DFT results

Within PET-OMAD-S (machine-learned potential), VP in I41md is found to have a wavenumber of the lowest-lying optical phonon at the Brillouin zone centre (negative if imaginary) of 233.9 1/cm. Within DFT-PBEsol, LiMgHgP in F-43m is found to have a wavenumber of the lowest-lying optical phonon at the Brillouin zone centre (negative if imaginary) of 85.45 1/cm.